First-principles data

We ran HSE03 on the SrNiCu2Ga4 (10-10) surface (space group R-3m, no. 166) (5.9 Å film) and found that its work function is 3.94 eV. When BaCu3S3 (space group R-3, no. 148) is calculated with PBEsol, the density of states within about 0.4 eV of the Fermi level is 0.628 states/eV per atom. We ran TPSS on a Sn dopant on an Al site (site 2 of 3) in Y2AgAl8 (space group Cmmm, no. 65) (1 in 24) (remark: doubtful: it includes the strain energy of another functional's geometry) and found that its substitution energy is 0.18 eV. We ran r2SCAN on the Cu7Al6 (10-11) surface (space group R-3m, no. 166) (12.4 Å film) and found that its surface energy is 1.30 J/m2.